DFT results

mBEEF run on Ca5InGa2 [Fmmm, No. 69], neutral native In interstitial (In_i), 32-atom cell, chemical potentials of the pure elements (remark: doubtful: it includes the strain energy of another functional's geometry) finished: formation energy E_f = 0.5 eV
r²SCAN run on Ta2AgAl3 [P63/mmc, No. 194], neutral vacancy on the Ag sublattice (V_Ag), 36-atom cell, chemical potentials of the pure elements finished: formation energy E_f = 0.8 eV
r²SCAN run on CsTlZn2Sb2 [P-3m1], neutral Zn vacancy, 24-atom cell, from the pure elements finished: formation energy E_f = 1.5 eV
r²SCAN run on YRu6P4 [P-6m2], neutral Ru vacancy (11-fold site), 33-atom cell, from the pure elements finished: formation energy E_f = 1.8 eV
PET-OMAD-S (machine-learned potential) run on Zr4PtGa3 [Pmm2, No. 25], neutral vacancy on the Ga sublattice (V_Ga) (site 2 of 3), 32-atom cell, chemical potentials of the pure elements finished: formation energy E_f = 2.6 eV
HSE06 run on Ca3Sn [P63/mmc], neutral Sn interstitial, 24-atom cell, Sn-rich (remark: doubtful: it includes the strain energy of another functional's geometry) finished: formation energy E_f = -0.1 eV
r2SCAN+D3(BJ) run on Sb4Te2Se [C2/m, No. 12], neutral vacancy on the Sb sublattice (V_Sb) (site 4 of 4), 42-atom cell, chemical potentials of the pure elements finished: formation energy E_f = 1.4 eV
PBEsol run on ordered Si0.5Ge0.5 [C2, No. 5], neutral vacancy on the Si sublattice (V_Si) (site 1 of 3), 30-atom cell, Ge-rich growth conditions finished: formation energy E_f = 2.9 eV
r²SCAN run on Cu2Ni3Ge2 [R-3m, No. 166], neutral vacancy on the Cu sublattice (V_Cu), 28-atom cell, chemical potentials of the pure elements finished: formation energy E_f = 0.7 eV
HSE06 run on Y6RuI10 [P-1, No. 2], neutral O at an interstitial site (O_i), 34-atom cell, chemical potentials of the pure elements (remark: doubtful: the cells may be in different spin or electronic states, so their differences needn't come from the stated change) finished: formation energy E_f = -4.9 eV
PBEsol run on CsAuTe [Pmma, No. 51], neutral Cs antisite on the Au site (Cs_Au), 24-atom cell, chemical potentials of the pure elements finished: formation energy E_f = -0.2 eV
HSE06 run on La6RhSn2 [P31m, No. 157], neutral native Rh interstitial (Rh_i), 27-atom cell, chemical potentials of the pure elements (remark: doubtful: it includes the strain energy of another functional's geometry) finished: formation energy E_f = -2.0 eV